Computed values

monoclinic RbLaGeSe4 (P21)
functional: r²SCAN+rVV10 shifted to the HSE06 gap
calculated onset energy in excess of the band gap Eg: 0.23 eV
absorption threshold for vertical transitions at α = 10 μm⁻¹: 3.43 eV
linear absorption coefficient (direct transitions, 589 nm): 0.00 per μm
photovoltaic efficiency limit of a 0.5 μm film from direct optical transitions: 7.5 %

monoclinic AgAuI2Cl2 (C2/c)
functional: r²SCAN+rVV10 shifted to the HSE06 gap
calculated onset energy in excess of the band gap Eg: 0.18 eV
absorption threshold for vertical transitions at α = 10 μm⁻¹: 1.80 eV
linear absorption coefficient (direct transitions, 589 nm): 47 per μm
photovoltaic efficiency limit of a 0.5 μm film from direct optical transitions: 25.4 %

RbAgOsCl6 (P1)
functional: r²SCAN+rVV10 shifted to the HSE06 gap
calculated onset energy in excess of the band gap Eg: 0.20 eV
absorption threshold for vertical transitions at α = 10 μm⁻¹: 2.47 eV
linear absorption coefficient (direct transitions, 589 nm): 1.1 per μm
photovoltaic efficiency limit of a 0.5 μm film from direct optical transitions: 26.2 %

monoclinic Li4FeTeO6 (C2)
functional: r²SCAN+U shifted to the HSE06 gap
calculated onset energy in excess of the band gap Eg: 0.64 eV
absorption threshold for vertical transitions at α = 10 μm⁻¹: 5.45 eV
linear absorption coefficient (direct transitions, 589 nm): 0.00 per μm
photovoltaic efficiency limit of a 0.5 μm film from direct optical transitions: 3.0 %